{"formula": "4H-SiC", "sg": "#186", "case": "substitutional sulfur impurity at the carbon site next to a missing silicon atom, on the hexagonal site of Si and the quasi-cubic site of C, net spin 1 μB at charge +1 and 2 μB at charge 0", "xc": "DFT (r2SCAN)", "remark": "the spin is unsure; may be a broken-symmetry spin state; such values missed their lab check", "energy released on relaxing charge state +1 from the equilibrium geometry of charge state 0 to its own [eV]": 0.28, "S (q = +1, from the q = 0 geometry)": 4.4, "energy of the effective phonon mode at charge +1, 1D configuration coordinate for the +1/0 transition [meV]": 53, "energy released on relaxing charge state 0 from the equilibrium geometry of charge state +1 to its own [eV]": 0.25, "S (q = 0, from the q = +1 geometry)": 4.0, "energy of the effective phonon mode at charge 0, 1D configuration coordinate for the +1/0 transition [meV]": 50}
{"formula": "diamond cubic Si", "sg": "Fd-3m", "case": "Bi on Si's site next to interstitial Cl, net spin 0 μB at charge +2 and 1 μB at charge +1", "xc": "HISS", "remark": "one charge is never the lowest (negative U); the pair isn't bound at some charges; such values missed their lab check", "energy released on relaxing charge state +2 from the equilibrium geometry of charge state +1 to its own [eV]": 0.36, "S (q = +2, from the q = +1 geometry)": 14, "energy of the effective phonon mode at charge +2, 1D configuration coordinate for the +2/+1 transition [meV]": 25, "energy of the effective phonon mode at charge +1, 1D configuration coordinate for the +2/+1 transition [meV]": 15, "free-to-bound emission linewidth at 0 K (hole capture in charge state +1) [eV]": 0.22}